First-principles data

Heusler ScPd2Al, (110) facet, 6.7 Å thick film / HSE / density of electronic states g(E) within roughly 0.2 eV on either side of the Fermi level 0.561 states/eV per atom
tetragonal MoIr3Al2 (space group P4/mmm, No. 123), (110) facet, 4.1 Å thick film / GGA-PBEsol (remark: doubtful) / density of electronic states g(E) within roughly 0.2 eV on either side of the Fermi level 0.984 states/eV per atom
trigonal HfZr2TiN4 (space group P3m1, No. 156) / r²SCAN / density of electronic states g(E) within roughly 0.2 eV on either side of the Fermi level 0.284 states/eV per atom
Hf2Ti3CN4 (space group I4mm), (110) surface, 8.7 Å film / HSE / density of electronic states g(E) within roughly 0.2 eV on either side of the Fermi level 0.239 states/eV per atom
Ca6Mg2O (space group Fm-3m), (111) surface, 5.8 Å film / r²SCAN (remark: doubtful) / density of electronic states g(E) within roughly 0.2 eV on either side of the Fermi level 0.940 states/eV per atom
tetragonal elemental rubidium (space group I4/mmm, No. 139), (001) facet, 16.0 Å thick film / MS1 (remark: doubtful) / density of electronic states g(E) within roughly 0.2 eV on either side of the Fermi level 1.036 states/eV per atom
ScZrTi2P2 (space group I4mm), (100) surface, 7.3 Å film / GGA-PBEsol / density of electronic states g(E) within roughly 0.2 eV on either side of the Fermi level 1.038 states/eV per atom
orthorhombic Ti5WRu6 (space group Immm, No. 71), (001) facet, 12.9 Å thick film / r²SCAN / density of electronic states g(E) within roughly 0.2 eV on either side of the Fermi level 0.588 states/eV per atom
tetragonal Nb5Mo4Al (space group P4/mmm, No. 123), (110) facet, 9.1 Å thick film / r²SCAN+SOC / density of electronic states g(E) within roughly 0.2 eV on either side of the Fermi level 0.796 states/eV per atom
tetragonal V2Pt3Zn (space group P4/mmm, No. 123), (110) facet, 7.7 Å thick film / r²SCAN / density of electronic states g(E) within roughly 0.2 eV on either side of the Fermi level 0.873 states/eV per atom
tetragonal Np2Pt2In (space group P4/mbm, No. 127) / OFR2 / density of electronic states g(E) within roughly 0.2 eV on either side of the Fermi level 1.332 states/eV per atom / spin polarization P close to the Fermi level 50.28 % / highest spin moment of any atom 3.407 μ_B
Ba2Sr7, (10-11) film, about 10 Å thick ({811} on the underlying cubic axes) / optB88-vdW / density of electronic states g(E) within roughly 0.2 eV on either side of the Fermi level 1.366 states/eV per atom